Within DFT-PBEsol, monoclinic PdCo$_{2}$TiSi$_{4}$ (No. 6) is found to have a formation energy from the elements of -0.52 eV atom⁻¹.
Within DFT-PBEsol, cubic TeSe (No. 216) is found to have a formation energy from the elements of 0.49 eV atom⁻¹.
tetragonal Al$_{2}$GaIn$_{2}$As$_{5}$ (No. 119) was studied in optB88-vdW, where its formation energy from the elements equals -0.40 eV atom⁻¹.
hexagonal Sc$_{2}$TlRbS$_{4}$ (No. 187) was studied in rSCAN (remark: doubtful: it includes the strain energy of another functional's geometry), where its formation energy from the elements equals -1.81 eV atom⁻¹.
BeHgSn2As4 (I-4) was studied in DFT-PBEsol, where its formation energy from the elements equals -0.06 eV atom⁻¹.
Within DFT-r2SCAN, tetragonal Ti$_{4}$Cr$_{3}$ (No. 139) is found to have a formation energy from the elements of 0.20 eV atom⁻¹.
hexagonal W$_{3}$N (No. 182) was studied in MACE-MPA-0 (machine-learned potential), where its formation energy from the elements equals -0.03 eV atom⁻¹.
Within DFT (LDA), Sc2MnNi (P4/mmm) (remark: doubtful) is found to have a formation energy from the elements of -0.20 eV atom⁻¹.
Within DFT-r2SCAN, monoclinic SnZrCa$_{2}$PN$_{3}$ (No. 6) is found to have a formation energy from the elements of -0.94 eV atom⁻¹.
HfSnPt2S8 (P2/m) was studied in rev-vdW-DF2, where its formation energy from the elements equals -0.76 eV atom⁻¹.
Within DFT-HSE06, orthorhombic AuZrSb (No. 62) is found to have a formation energy from the elements of -0.49 eV atom⁻¹.
Within DFT-PBEsol, Co5AlCu (I4mm) is found to have a formation energy from the elements of -0.03 eV atom⁻¹.
tetragonal ZnHg$_{2}$SnTe$_{4}$ (No. 115) was studied in PET-MAD-S 1.6+D3(BJ) (machine-learned potential), where its formation energy from the elements equals -0.19 eV atom⁻¹.
Within PET-OMat-S (machine-learned potential), tetragonal SnZn$_{4}$Au$_{5}$ (No. 123) is found to have a formation energy from the elements of -0.18 eV atom⁻¹.
Within DFT (LDA), CaAgZnSi2 (I-4m2) is found to have a formation energy from the elements of -0.39 eV atom⁻¹.
orthorhombic In$_{4}$AgCuAu$_{2}$Te$_{8}$ (No. 38) was studied in DFT (LDA) (remark: doubtful: it includes the strain energy of another functional's geometry), where its formation energy from the elements equals -0.09 eV atom⁻¹.
monoclinic Ni$_{3}$Pt$_{5}$Co$_{2}$ (No. 12) was studied in DFT-r2SCAN (remark: doubtful: it includes the strain energy of another functional's geometry), where its formation energy from the elements equals -0.14 eV atom⁻¹.
ZrNbV2Ge2 (P4mm) was studied in rSCAN (remark: doubtful: it includes the strain energy of another functional's geometry), where its formation energy from the elements equals -0.65 eV atom⁻¹.
Within SevenNet-0 (machine-learned potential), tetragonal ordered InAs$_{0.875}$Sb$_{0.125}$ (No. 115) is found to have a formation energy from the elements of -0.21 eV atom⁻¹.
orthorhombic CuGe$_{2}$SSe$_{2}$ (No. 44) was studied in DFT-HSE06 (remark: doubtful: it includes the strain energy of another functional's geometry), where its formation energy from the elements equals -0.13 eV atom⁻¹.
Within DFT-r2SCAN, monoclinic Ti$_{2}$ZrPbO$_{7}$ (No. 11) (remark: doubtful: two programs disagree under PBEsol) is found to have a formation energy from the elements of -3.10 eV atom⁻¹.
Within optB88-vdW, tetragonal Al$_{2}$Rh$_{4}$FeAg (No. 123) (remark: doubtful: it includes the strain energy of another functional's geometry) is found to have a formation energy from the elements of -0.46 eV atom⁻¹.
tetragonal AlIr$_{2}$Mn (No. 123) was studied in PET-OMat-S (machine-learned potential), where its formation energy from the elements equals -0.60 eV atom⁻¹.
Within DFT-HSE06, trigonal Hg$_{3}$Mg$_{3}$Se$_{2}$Te$_{4}$ (No. 156) is found to have a formation energy from the elements of -0.74 eV atom⁻¹.